Simulation summary

1. Ir(111) (clean surface), surface Ir atom (bonded to 9 Ir, and to Sn of the adsorbate; 0.1 Å above the adsorbate-free surface's top heavy atom) beside reacted SnCl4 (split into Cl3Sn (on Ir) and Cl (on Ir)), coverage 0.98 × 10¹⁴ cm⁻²: PBEsol ΔSCF on r²SCAN+rVV10 geometries (remark: its lab check passed, but had no case like this; other products may be lower) iridium 4f7/2 electron binding energy below the Fermi level after calibration against a single experimental peak 60.31 eV, Ir 4f7/2 core-level shift with respect to the substrate line -0.49 eV